Calculated properties

## lead tin selenide (Pb31SnSe32) (Pm-3m), element: Sn
r2SCAN+rVV10, harmonic results
RMS displacement of Sn along one axis at 298 K (r2SCAN): 0.158 Å